DFT results

CaSbS2I in C2/m; r2SCAN+rVV10; net magnetization 0.0 μ_B/atom